DFT results

rev-vdW-DF2 predicts that the reaction Ti(N(CH3)2)3(Cp)* → Ti(N(CH3)2)2(Cp)* + N(CH3)2* on Si-terminated C54-TiSi2(111) precovered with 3.3 N(CH3)2 per nm² (1.82 nm² surface supercell) (remark: this method missed its lab check on clean surfaces' barriers; it binds differently on the clean surface) has a difference in gas-referenced transition-state energy between the covered and clean surfaces (covered − clean) of 1.71 eV. DFT-HSE06 predicts that N on O's site next to N on O's site in monoclinic HfO2 (space group P21/c) (on the O site with 3 Hf neighbours at a mean 2.08 Å and the O site with 3 Hf neighbours at a mean 2.08 Å, net spin 1 μB at charge +1 and 0 μB at charge 0) (remark: it has rearranged away from the named sites; one charge is never the lowest (negative U); the host also self-traps holes; from an extrapolated curve; such barriers missed their lab check, and real ones can be far lower) has a classical hole capture barrier at charge 0 from the configuration coordinate diagram of 0.38 eV. r2SCAN with HSE06 band edges gives gallium replacing magnesium (Ga_{Mg}) in cubic MgZn7Se8 (space group No. 216) (chemically ordered alloy, elemental reservoirs (Δμi = 0 for all species)) (remark: not checked against measurements) an energy of defect formation with the Fermi level at the gap centre of 1.37 eV and a q minimizing the formation energy E_f(q) at EF = Eg/2 above the VBM of 1 e. LAK with a full core hole on r2SCAN geometries predicts that an O atom (neighbours Ga at 1.91 Å (which has 5 O), In at 2.12 Å (6 O), In at 2.13 Å (5 O); 2.78 Å from the defect) at an O vacancy (charge 0; the missing O was bonded to 1 In and 2 Ga; nearest metals In at 1.5 Å, Ga at 1.8 Å, Ga at 2.5 Å, Ga at 3.4 Å and Ga at 3.7 Å) in amorphous indium gallium oxide with an atomic In:Ga ratio of 1:5 (remark: such values missed their lab check; a learned potential made the glass) has an O K-edge onset energy relative to that of the same atom in the defect-free cell of -0.60 eV and a defect-induced shift of the same atom's O K-edge absorption centroid of 0.39 eV. r2SCAN on HSE06 geometries gives calcium replacing aluminum neighboring titanium replacing aluminum (Ca_{Al}–Ti_{Al}) in 2H-AlN (charge +1, spin 1/2, about C1 symmetry, nucleus: Ca with 5 N at 2.16 to 2.84 Å, part of the defect, 2.21 Å from the atom with the most spin) a ⁴³Ca quadrupolar coupling constant CQ of 3.03 MHz and an atomic spin population (Voronoi partitioning) of 0.047 electrons. rev-vdW-DF2 gives the reaction Rh(CH2CHCH2)(CO)2* → Rh(CH2CHCH2)(CO)* + CO* on Al/Rh-terminated RhAl(110) precovered with 5.9 CH3 per nm² (1.01 nm² surface supercell) (remark: this method missed its lab check on clean surfaces' barriers; the saddle has no imaginary mode on a rigid slab) a transition-state energy relative to the adsorbed reactant of 0.36 eV, an ETS relative to the gas-phase reactant of -1.81 eV and a difference in gas-referenced transition-state energy between the covered and clean surfaces (covered − clean) of 0.87 eV. DFT-r2SCAN gives chromium replacing boron (Cr_{B}) in cubic BAs (space group No. 216) (total spin moment of 2 μB in the +1 charge state and 3 μB in the 0 charge state) (remark: may be a broken-symmetry spin state; such energies were too low in their lab check) a classical (Franck-Condon) emission energy for radiative electron capture at charge +1 of 0.90 eV, an E_opt (vertical), electron photoionization to the conduction band from charge 0 of 1.27 eV, a vertical luminescence energy for valence-band hole capture, initial defect charge 0 of 0.11 eV and an optical ionization energy (vertical) for hole detrapping from charge +1 of 0.47 eV. HSE06-D3(BJ)//r2SCAN+rVV10 gives the etch step (*N)3SiF + FNO(g) → (*N)2SiF2 + *N(NO) (FNO breaking the Si-N back bond) on a-Si3N4 slab carrying 4.3 F and 4.3 NH per nm² of surface (Si site, starting coordination 1 F (1.58 Å) + 3 N (1.73, 1.77, 1.80 Å), rupture of the 1.77 Å bond, lateral cell area 1.16 nm²) (remark: its edge-sharing tetrahedra may be unusually reactive; one patch of a glass that a learned potential made; one site of one small amorphous model; the surface is metastable, as it has a lower form) a calculated E_gap (thin slab, incl. surface states, products adsorbed) of 4.31 eV.